Computed values

| Formula | Space group | Functional | Electronic DOS in a window of about ±0.2 eV centered on the Fermi energy [states/eV per atom] |
|---|---|---|---|
| Hf₃Co₃GeSi₂ | P-6 | DFT-PBEsol | 0.676 |